stibnite antimony trisulfide, Ta at the Sb position, Wyckoff position 4c, coordinated by 5 S at an average distance of 2.70 Å
functional: DD-RSH-CAM
nearest-neighbour Ta–S distance, charge state +2: 2.33 angstrom
Ta dopant offset from the lattice site at q = +2: 0.25 angstrom
nearest-neighbour Ta–S distance, charge state +1: 2.43 angstrom
Ta dopant offset from the lattice site at q = +1: 0.23 angstrom
nearest-neighbour Ta–S distance, charge state -1: 2.36 angstrom
Ta dopant offset from the lattice site at q = -1: 0.26 angstrom